DFT results

Formula & Space group & System & Theory & Remark & Formation enthalpy [eV] \\
\hline
Cu$_{2}$RhSc & #123 & V$_{\mathrm{Rh}}$ (q = 0), 32-atom simulation cell, with respect to the elemental phases & r²SCAN+SOC & doubtful: it includes the strain energy of another functional's geometry & 2.46 \\
In$_{2}$ZnIr & #194 & Ne$_{\mathrm{i}}$ (q = 0), 32-atom simulation cell, with respect to the elemental phases & BEEF-vdW & doubtful: it includes the strain energy of another functional's geometry & 2.80 \\
Co2Ge & P4/nmm & neutral Co-on-Ge antisite, 24-atom cell, Co-rich & PET-OMat-S (machine-learned potential) & - & 0.98 \\
Ga$_{2}$In$_{4}$Te$_{3}$Se$_{3}$ & #156 & V$_{\mathrm{Se}}$ (q = 0) (site 1 of 3), 36-atom simulation cell, with respect to the elemental phases & r²SCAN+D3(BJ) & - & 2.89 \\
InCd$_{2}$NaS$_{4}$ & #121 & In$_{\mathrm{Na}}$ (q = 0), 32-atom simulation cell, with respect to the elemental phases & SevenNet-0 (machine-learned potential) & - & 1.30 \\
RhV$_{8}$ & #139 & Vac$_{\mathrm{V}}$ (q = 0) (next to 2 Rh and 6 V), 27-atom simulation cell, Rh-rich chemical potentials & MACE-MPA-0 (machine-learned potential) & - & 2.34 \\
YFBr$_{2}$ & - & V$_{\mathrm{Br}}$ (q = 0) in a sheet, 36-atom simulation cell, with respect to the elemental phases & HSE06 & - & 4.29 \\
BiK$_{3}$O$_{4}$ & #2 & V$_{\mathrm{K}}$ (q = 0) (site 1 of 3), 32-atom simulation cell, with respect to the elemental phases & r2SCAN & - & 4.15 \\
Ti$_{2}$HfC$_{3}$ & #139 & V$_{\mathrm{Hf}}$ (q = 0), 30-atom simulation cell, with respect to the elemental phases & mBEEF & doubtful: it includes the strain energy of another functional's geometry & 9.32 \\
TaNb3W3Mo & R3m & neutral Nb vacancy (next to 3 Mo, 6 Nb, 1 Ta and 4 W), 32-atom cell, from the pure elements & WC & doubtful: it includes the strain energy of another functional's geometry & 4.09 \\
SnZnSe2 & P63mc & neutral Se vacancy (next to 3 Sn), 32-atom cell, from the pure elements & r²SCAN+D3(BJ)+SOC & doubtful: it includes the strain energy of another functional's geometry & 1.81 \\
SnCd$_{7}$S$_{2}$Se$_{6}$ & #1 & V$_{\mathrm{S}}$ (q = 0) (next to 4 Cd and 2 Sn), 32-atom simulation cell, with respect to the elemental phases & vdW-DF2 & doubtful: it includes the strain energy of another functional's geometry & 1.67 \\
Sc$_{6}$GeAs$_{2}$Te$_{3}$ & #2 & Te$_{\mathrm{Sc}}$ (q = 0) (next to 1 As, 2 Ge and 3 Te), 36-atom simulation cell, with respect to the elemental phases & PET-OMat-S (machine-learned potential) & - & 3.17 \\
Mn$_{2}$VSe$_{3}$ & #6 & Mn$_{\mathrm{i}}$ (q = 0), 24-atom simulation cell, with respect to the elemental phases & BEEF-vdW & doubtful: it includes the strain energy of another functional's geometry & 0.69 \\
In$_{7}$NP$_{3}$As$_{3}$ & #44 & As$_{\mathrm{P}}$ (q = 0) (site 1 of 3), 28-atom simulation cell, with respect to the elemental phases & PBEsol & - & 0.07 \\
double perovskite InSr$_{2}$SbO$_{6}$ & - & V$_{\mathrm{In}}$ (q = 0), 40-atom simulation cell, with respect to the elemental phases & MACE-MPA-0 (machine-learned potential) & - & 6.91 \\
AlTa$_{2}$TiC$_{2}$ & #194 & V$_{\mathrm{C}}$ (q = 0), 48-atom simulation cell, with respect to the elemental phases & PBEsol & - & 2.05 \\
Mo$_{3}$NbSe$_{6}$Te$_{2}$ & #156 & V$_{\mathrm{Te}}$ (q = 0) (site 2 of 2), 36-atom simulation cell, with respect to the elemental phases & OFR2 & doubtful: it includes the strain energy of another functional's geometry & 2.41 \\
SnZr$_{2}$Hf$_{2}$Se$_{10}$ & #164 & V$_{\mathrm{Zr}}$ (q = 0), 45-atom simulation cell, with respect to the elemental phases & rev-vdW-DF2 & - & 7.30 \\
WZr$_{3}$C$_{4}$ & #166 & V$_{\mathrm{W}}$ (q = 0), 32-atom simulation cell, with respect to the elemental phases & r2SCAN & - & 4.43 \\
AlZnTi$_{2}$ & #123 & V$_{\mathrm{Ti}}$ (q = 0), 32-atom simulation cell, with respect to the elemental phases & MACE-MPA-0 (machine-learned potential) & - & 2.01 \\
NiPtTi$_{2}$Ge$_{2}$ & #6 & V$_{\mathrm{Ge}}$ (q = 0) (site 4 of 8), 48-atom simulation cell, with respect to the elemental phases & PBEsol & - & 4.08 \\
GaAl6P4As3 & Imm2 & neutral As-on-P antisite (site 2 of 2), 28-atom cell, from the pure elements & PBEsol & - & 0.29 \\
Sn$_{4}$GeSi$_{3}$ & #38 & Ge$_{\mathrm{Si}}$ (q = 0) (next to 2 Si and 2 Sn), 32-atom simulation cell, with respect to the elemental phases & PET-MAD-S 1.6+D3(BJ) (machine-learned potential) & - & -0.14 \\
Bi$_{2}$Se$_{3}$ (bismuth(III) selenide) & #11 & V$_{\mathrm{Bi}}$ (q = 0) (site 1 of 2), 40-atom simulation cell, Se-rich chemical potentials & optPBE-vdW & doubtful: it includes the strain energy of another functional's geometry & 1.50 \\
CrLiRbO$_{4}$ & #159 & V$_{\mathrm{Rb}}$ (q = 0), 42-atom simulation cell, with respect to the elemental phases & HSE06 & doubtful: it includes the strain energy of another functional's geometry & 6.20 \\
CeNi2P2 & I4/mmm & neutral Ni-on-P antisite, 25-atom cell, from the pure elements & r2SCAN & - & 1.51 \\
ZnPt$_{2}$CaSi & #129 & V$_{\mathrm{Zn}}$ (q = 0), 30-atom simulation cell, with respect to the elemental phases & optB88-vdW & doubtful: it includes the strain energy of another functional's geometry & 1.25 \\
In$_{2}$Pd$_{4}$Mg$_{3}$ & #164 & Pd$_{\mathrm{In}}$ (q = 0), 36-atom simulation cell, with respect to the elemental phases & PET-OMat-S (machine-learned potential) & - & 0.33 \\
AgTlSnF6 & P312 & neutral Li interstitial, 27-atom cell, from the pure elements & SCAN & doubtful: it includes the strain energy of another functional's geometry & -2.18 \\
Zn$_{4}$WHf & #216 & N$_{\mathrm{i}}$ (q = 0), 24-atom simulation cell, with respect to the elemental phases & PET-OMat-S (machine-learned potential) & - & 0.05 \\
V$_{2}$Hf$_{2}$C$_{3}$N & #47 & Vac$_{\mathrm{V}}$ (q = 0) (next to 4 C and 2 N), 32-atom simulation cell, with respect to the elemental phases & HSE06 & doubtful: it includes the strain energy of another functional's geometry & 3.49 \\